| formula | symmetry | experiment | functional | remark | result |
|---|---|---|---|---|---|
| Hf2Ni2Au | P4/mbm | - | PET-OMat-S (machine-learned potential) | - | Voigt–Reuss–Hill shear modulus 62.96 GPa; Young's modulus (Voigt–Reuss–Hill average) 167.2 GPa; elastic stiffness coefficient c11 240.4 GPa; elastic stiffness coefficient c12 113.7 GPa; elastic stiffness coefficient c13 136.4 GPa; elastic stiffness coefficient c33 202.8 GPa |
| V3Cr3Pd2 | R32 | - | SevenNet-0 (machine-learned potential) | - | Voigt–Reuss–Hill shear modulus 31.94 GPa; Young's modulus (Voigt–Reuss–Hill average) 91.11 GPa; highest Γ-point phonon frequency of the simulation cell 236.1 cm⁻¹; enthalpy of mixing ΔH_mix from the Pm-3n end members V3Pd and Cr3Pd -64.85 meV atom⁻¹; Hill-averaged Poisson ratio 0.426; polycrystalline longitudinal sound velocity 5.521 km/s |
| GdY2Ag3In3 | Amm2 | - | PET-OMat-S (machine-learned potential) | - | Voigt–Reuss–Hill shear modulus 27.26 GPa; Young's modulus (Voigt–Reuss–Hill average) 72.05 GPa; highest Γ-point phonon frequency of the simulation cell 145.6 cm⁻¹; enthalpy of mixing ΔH_mix from the P-62m end members GdAgIn and YAgIn 5.497 meV atom⁻¹; Hill-averaged Poisson ratio 0.322; polycrystalline longitudinal sound velocity 3.652 km/s |
| Co2NiCu | I-4m2 | - | EAM (force field) | - | Voigt–Reuss–Hill shear modulus 68.63 GPa; Young's modulus (Voigt–Reuss–Hill average) 181.0 GPa; elastic stiffness coefficient c11 214.8 GPa; elastic stiffness coefficient c12 142.3 GPa; elastic stiffness coefficient c13 142.6 GPa; elastic stiffness coefficient c33 214.1 GPa |
| RuCo2Ag | P3m1 | - | SevenNet-0 (machine-learned potential) | - | Voigt–Reuss–Hill shear modulus 52.58 GPa; Young's modulus (Voigt–Reuss–Hill average) 145.8 GPa; elastic stiffness coefficient c11 321.8 GPa; elastic stiffness coefficient c12 220.0 GPa; elastic stiffness coefficient c13 128.3 GPa; elastic stiffness coefficient c33 343.2 GPa |
| Sr2HfS4 | Pbam | - | PET-MAD-S 1.6 (machine-learned potential) | - | Voigt–Reuss–Hill shear modulus 30.42 GPa; Young's modulus (Voigt–Reuss–Hill average) 77.80 GPa; Hill-averaged Poisson ratio 0.279; polycrystalline longitudinal sound velocity 4.660 km/s; transverse sound velocity v_t of the polycrystalline aggregate 2.581 km/s; Debye temperature (elastic) 292.6 K |
| Ni2CuAl2 | P3m1 | - | SevenNet-l3i5 (machine-learned potential) | - | Voigt–Reuss–Hill shear modulus 45.53 GPa; Young's modulus (Voigt–Reuss–Hill average) 123.5 GPa; elastic stiffness coefficient c11 204.5 GPa; elastic stiffness coefficient c12 126.6 GPa; elastic stiffness coefficient c13 90.13 GPa; elastic stiffness coefficient c33 268.7 GPa |
| IrRu3O8 | R-3 | - | MACE-MPA-0 (machine-learned potential) | - | Voigt–Reuss–Hill shear modulus 116.2 GPa; Young's modulus (Voigt–Reuss–Hill average) 305.4 GPa; highest Γ-point phonon frequency of the simulation cell 558.3 cm⁻¹; enthalpy of mixing ΔH_mix from the Pa-3 end members RuO2 and IrO2 -2.897 meV atom⁻¹; Hill-averaged Poisson ratio 0.314; polycrystalline longitudinal sound velocity 7.076 km/s |
| AlIn3S4 | Pm | - | PET-MAD-S 1.6 (machine-learned potential) | doubtful: it relaxed to a cell whose proportions differ from the given one's by over 8% | Voigt–Reuss–Hill shear modulus 15.79 GPa; Young's modulus (Voigt–Reuss–Hill average) 38.69 GPa; highest Γ-point phonon frequency of the simulation cell 418.0 cm⁻¹; enthalpy of mixing ΔH_mix from the Pnnm end members InS and AlS 10.35 meV atom⁻¹; Hill-averaged Poisson ratio 0.225; polycrystalline longitudinal sound velocity 3.239 km/s |
| YScAg4 | Cmmm | - | MACE-MPA-0 (machine-learned potential) | - | Voigt–Reuss–Hill shear modulus 35.85 GPa; Young's modulus (Voigt–Reuss–Hill average) 94.18 GPa; Hill-averaged Poisson ratio 0.314; polycrystalline longitudinal sound velocity 4.157 km/s; transverse sound velocity v_t of the polycrystalline aggregate 2.167 km/s; Debye temperature (elastic) 263.8 K |
| ilmenite-type lithium metaniobate | R-3 | LiNbO3 (R3c): shear modulus = 68 GPa, Young's modulus = 170 GPa | PBEsol | - | Voigt–Reuss–Hill shear modulus 39.92 GPa; Young's modulus (Voigt–Reuss–Hill average) 104.1 GPa; elastic stiffness coefficient c11 219.8 GPa; elastic stiffness coefficient c12 108.1 GPa; elastic stiffness coefficient c13 20.87 GPa; elastic stiffness coefficient c33 125.4 GPa |
| Ga5P2As2Sb | C2 | - | MACE-MPA-0+D3(BJ) (machine-learned potential) | - | Voigt–Reuss–Hill shear modulus 39.04 GPa; Young's modulus (Voigt–Reuss–Hill average) 99.90 GPa; Hill-averaged Poisson ratio 0.279; Vickers hardness (empirical model) 5.895 GPa; polycrystalline longitudinal sound velocity 5.055 km/s; transverse sound velocity v_t of the polycrystalline aggregate 2.797 km/s |